{"formula": "orthorhombic Mn2Ni intermetallic", "sg": "Immm, No. 71", "xc": "r²SCAN", "bulk elastic modulus [GPa]": 113}
{"formula": "BaCuTiTe3", "sg": "Cmcm", "xc": "GGA-PBEsol", "bulk elastic modulus [GPa]": 46}